First-principles data

Zr8SiCN6 (space group C2/m) | PET-MAD-S 1.6 (machine-learned potential) (remark: doubtful: the cell and its end members may not have kept one structure) | energy of mixing ΔE_mix (reference states: Zr₄CN₃ and Zr₄SiN₃, both in space group P2/m) 46.89 meV atom⁻¹